transition-state theory on rev-vdW-DF2//r2SCAN+rVV10 run on amorphous SiO2 with 4.1 OH per nm², reaction O-H* + Ru(EtCp)(dmpd) → O-Ru(EtCp)* + Hdmpd (Ru(EtCp)(dmpd) = (2,4-dimethylpentadienyl)(ethylcyclopentadienyl)ruthenium) at a full inhibitor layer of bis(dimethylamino)dimethylsilane (bound by SiMe2(NMe2)2 + H* → SiC4H12N* + C2H7N; 2.1 per nm²), less one molecule per cell,, 1.45 nm² cell, gas at 10 Pa (remark: not checked against measurements; one patch of a glass that a learned potential made; the reference layer relaxed to a lower form; the slab has a lower form; with estimated vibrations) finished: Arrhenius activation energy of desorption of the gaseous product (250 °C) = 0.90 eV, log10 of the rate constant of desorption of the gaseous product in s⁻¹ (250 °C) = 11.0
transition-state theory on r2SCAN+rVV10 run on amorphous Si3N4 surface with 4.3 F atoms and 4.3 NH groups per nm², reaction N-H* + Hf(NMe2)4 → N-Hf(NMe2)3* + HNMe2 (Hf(NMe2)4 = tetrakis(dimethylamido)hafnium), 1.16 nm² cell, gas at 10 Pa (remark: not checked against measurements; its edge-sharing tetrahedra may be unusually reactive; one patch of a glass that a learned potential made; the slab has a lower form; with estimated vibrations) finished: Arrhenius activation energy of desorption of the gaseous product (250 °C) = 0.87 eV, log10 of the prefactor of desorption of the gaseous product in s⁻¹ (250 °C) = 17.5, log10 of the rate constant of desorption of the gaseous product in s⁻¹ (250 °C) = 9.1
transition-state theory on optB88-vdW//r2SCAN+rVV10 run on amorphous Al2O3 with 7.2 OH per nm², reaction OH* + BuNH2 → C4H10N* + H2O (BuNH2 = butylamine), 1.11 nm² cell, gas at 10 Pa (remark: not checked against measurements; one patch of a glass that a learned potential made; the slab has a lower form) finished: Arrhenius activation energy of desorption of the gaseous product (250 °C) = 0.67 eV, log10 of the rate constant of desorption of the gaseous product in s⁻¹ (250 °C) = 10.1
transition-state theory on rev-vdW-DF2//r2SCAN+rVV10 run on amorphous HfO2 with 6.7 OH per nm², reaction O-H* + MoF6 → O-MoF5* + HF (with that O pulled off the surface), 1.19 nm² cell, gas at 10 Pa (remark: not checked against measurements; one patch of a glass that a learned potential made; other bonds change too; with estimated vibrations) finished: Arrhenius activation energy of desorption of the gaseous product (250 °C) = 0.62 eV, log10 of the rate constant of desorption of the gaseous product in s⁻¹ (250 °C) = 11.1